{"compound": "clean Mo(110)", "system": "reaction MoF6 → MoF5* + F* at a full inhibitor layer of 3-hexyne (bound by hexyne → C6H9* + ½ H2; 3.3 per nm²), 1.54 nm² supercell", "method": "r2SCAN+rVV10", "Bader charge on the reacting F atom in the transition state [e]": -0.73}
{"compound": "amorphous HfO2 with a surface F density of 6.7 nm⁻²", "system": "reaction F* + HfCl4 → Cl* + HfFCl3, 1.19 nm² supercell", "method": "r2SCAN+rVV10", "remark": "one patch of a glass that a learned potential made; the saddle may be that of another motion; the slab has a lower form", "Bader charge on the reacting F atom in the transition state [e]": -0.76, "Bader charge on the reacting Cl atom in the transition state [e]": -0.64}